DFT results

CuIn5S4Se4 [P-42m, tetragonal], Sb_Se defect, 1 in 8 | r²SCAN | theoretical largest energy gap near the Fermi level: 0.609 eV | theoretical energy gap between occupied and unoccupied states: 0.000 eV [measured: CuIn5S4Se4 (phase not stated): band gap 1.3 eV (film, spray-pyrolysed)]
LaPtGe3 (100) surface [P2/m, monoclinic], 12.7 Å film | rev-vdW-DF2 (remark: doubtful: it includes the strain energy of another functional's geometry) | γ_surf: 1.14 J m-2
Al5BN3As3 [P3m1, trigonal], Se_As defect (site 3 of 3), 1 in 12 | HSE06 | substitution energy E_sub: -0.30 eV
Sc2AsSe [P63/mmc], Bi substituting for Sc, 25% Bi | LAK | density of states within about 0.4 eV of the Fermi energy: 0.428 states/eV per atom
Co3NiO8 [R-3m, rhombohedral], neutral Ni_Co defect, 24-atom cell | r²SCAN | net μ_spin per cell: 5 Bohr magnetons
Ti8C3N4 [C2/m], P substituting for C (site 2 of 2), 1 in 6 | PBEsol | density of states within about 0.4 eV of the Fermi energy: 0.367 states/eV per atom
CoCu3Ni [Cm, monoclinic] | HSE12s (remark: doubtful: it relaxed to a cell whose proportions differ from the given one's by over 8%) | mean atomic volume: 12.5 Å³ per atom
MgHfRhGa [F-43m, cubic], neutral V_Hf defect, 32-atom cell, from the pure elements | HSE06 (remark: doubtful: it includes the strain energy of another functional's geometry) | energy of formation: 1.06 eV
MgTaRh2 [I4/mmm] | HSE06 | theoretical bandgap energy: 0.00 eV
Mn2TiS4 (010) surface [C2/m, monoclinic], 8.2 Å film | r²SCAN | magnetic moment: 1.37 μB/atom
TaV3Ir2Co4 [Amm2, orthorhombic] | LDA | density of states within about 0.4 eV of the Fermi energy: 0.977 states/eV per atom
Zr2Ti2VC5 [R-3m], neutral V vacancy, 40-atom cell | PBEsol | density of states within about 0.4 eV of the Fermi energy: 0.286 states/eV per atom